DFT results

HISS run on •N≡Ga3 dangling bond with an added F, near the interface of SiO2 on polar-face Al0.25Ga0.75N, 1.1 Å into the Al0.25Ga0.75N from its (000-1) nitrogen-face interface with SiO2 (interface 2) (remark: one site in one model; shallow levels aren't counted; a lower structure may be missing; the passivant also bonds to other atoms; the passivant doesn't stay bonded at the defect; the defect moves or rebonds away from this site; a nearby site is lower; a lower state of another sort isn't counted) finished: lowest-energy charge state with the Fermi level at the Al0.25Ga0.75N valence band edge = 1 e, stable charge q at the Al0.25Ga0.75N conduction-band edge Fermi level position = -2 e
TASK run on V_N–H pair near the Si3N4/Al0.25Ga0.75N heterointerface on the polar faces, 1.4 Å from interface 1 on the Al0.25Ga0.75N side, metal-face Al0.25Ga0.75N(0001) in contact with Si3N4 (remark: one site in one model; shallow levels aren't counted; the passivant doesn't stay bonded at the defect; its depth differs with its charge) finished: lowest-energy charge state with the Fermi level at the Al0.25Ga0.75N valence band edge = 2 e, stable charge q at the Al0.25Ga0.75N conduction-band edge Fermi level position = 0.00 e